Computed values

[r2SCAN] CrMo4V5 (P4/mmm, tetragonal): mean imaginary dielectric constant ε₂ due to interband transitions at wavelengths of 800 to 2500 nm = 40
[r2SCAN+rVV10] MgGeSb2 (I-42d): splitting of the top two valence bands = 0.13 eV